amorphous 4:2:3 indium-gallium-zinc oxide, Zn atom (bonded to 5 O; 2.38 Å from the defect) at interstitial H (charge +1; as a hydroxyl; nearest metals Zn at 2.4 Å, In at 2.5 Å, Zn at 2.5 Å, In at 2.6 Å and In at 2.6 Å)
functional: r2SCAN
remark: such values missed their lab check; a learned potential made the glass
⁶⁷Zn NQCC (C_Q): -19.3 MHz
electric field gradient asymmetry parameter: 0.36